Calculated properties

* SrSeO4 (space group P21/c), electrons: r²SCAN with spin–orbit coupling thermopower S with 1e+18 carriers/cm³ at 600 K -506 μV/K, thermopower S with 1e+19 carriers/cm³ at 600 K -310 μV/K, thermopower S with 1e+20 carriers/cm³ at 600 K -134 μV/K
* LaZrSbO6 (space group P312): r²SCAN root-mean-square displacement of La along one axis at 298 K 0.082 Å, root-mean-square displacement of Zr along one axis at 298 K 0.073 Å, root-mean-square displacement of Sb along one axis at 298 K 0.065 Å, root-mean-square displacement of O along one axis at 298 K 0.089 Å
* SrV2F12 (space group P-4m2): r²SCAN+rVV10 formation enthalpy -3.2 eV/atom
* MnIn2F6 (space group P-1): r²SCAN+U average on-site force constant of Mn 156 N/m, average on-site force constant of In 195 N/m, average on-site force constant of F 89 N/m
* YRh4Ge2 (space group Pnma): GGA-PBEsol superconducting transition temperature for μ* = 0.10 0.00 K, superconducting transition temperature for μ* = 0.16 0.00 K
* Er2Cu(SO4)2(TeO3)2 (space group P-1), at 600 K: r²SCAN phonon thermal conductivity along the a axis 1.5 W m⁻¹ K⁻¹, lattice contribution to the b-axis thermal conductivity 1.1 W m⁻¹ K⁻¹, lattice thermal conductivity κl in the c direction 1.1 W m⁻¹ K⁻¹
* Cu2InAlTe4 (space group I-4): HSE06 with spin–orbit coupling intrinsic thermopower at 900 K -192 μV/K
* BiCrO4F (space group C2/m): r²SCAN specific heat at constant volume at 298 K 0.392 kJ/(kg K)
* SrIrGe3 (space group I4mm): PBEsol with spin–orbit coupling a-axis plasma energy 3.6 eV, ħω_p,c 4.5 eV
* Sr2Sb2O2S3 (space group C2/m): r²SCAN with spin–orbit coupling S (undoped, highest-σ direction, 600 K) -634 μV/K, S (undoped, highest-σ direction, 900 K) -385 μV/K, S (undoped, second-best conducting axis, 600 K) 665 μV/K, S (undoped, second-best conducting axis, 900 K) 526 μV/K, intrinsic Seebeck coefficient along the least conductive principal axis at 600 K 538 μV/K, intrinsic Seebeck coefficient along the least conductive principal axis at 900 K 456 μV/K
* ScAlF6 (space group Fm-3m), holes: HSE06 with spin–orbit coupling thermopower S with 1e+18 carriers/cm³ at 900 K 893 μV/K, thermopower S with 1e+19 carriers/cm³ at 900 K 695 μV/K, thermopower S with 1e+20 carriers/cm³ at 900 K 497 μV/K, thermopower S with 1e+21 carriers/cm³ at 900 K 298 μV/K
* LaAu3Sc4O12 (space group Im-3): r²SCAN specific heat at constant volume at 298 K 0.351 kJ/(kg K)
* CuZrTiO5 (space group P212121): r²SCAN √⟨u_a²⟩ of Ti at 298 K 0.057 Å, rms displacement u_rms of Ti along [010] at T = 298 K 0.069 Å, r.m.s. amplitude of thermal vibration of Ti along the c-axis at T = 298 K 0.078 Å, √⟨u_a²⟩ of O at 298 K 0.087 Å, rms displacement u_rms of O along [010] at T = 298 K 0.085 Å, r.m.s. amplitude of thermal vibration of O along the c-axis at T = 298 K 0.087 Å
* Cu2HgSnSe3S (space group Cm): r²SCAN with spin–orbit coupling (remark: The undoped crystal's own electrons and holes change the coefficient by 10 μV/K or more up to 10¹⁹ per cm³ at 300 K, up to 10²⁰ at 600 K and up to 10²⁰ at 900 K, and the second set's often at heavier doping and lower temperature too. Those values, of which some even have their sign reversed, hang on the gap, and on giving electrons and holes the same relaxation time. r2SCAN can close a real gap. HSE06 gives these bands a gap of 0.40 eV) undoped Seebeck coefficient at room temperature in the density-of-states scattering model -77 μV/K, undoped Seebeck coefficient at 600 K in the density-of-states scattering model -54 μV/K, undoped Seebeck coefficient at 900 K in the density-of-states scattering model -41 μV/K
* Ca2ZrSe4 (space group Pbam): r²SCAN+rVV10 (remark: without LO-TO splitting) maximum zone-center phonon frequency (no LO-TO splitting) 257 cm^-1
* La3Gd5O12 (space group I212121): r²SCAN and HSE06 maximum polar-mode LO frequency ωLO 583 cm^-1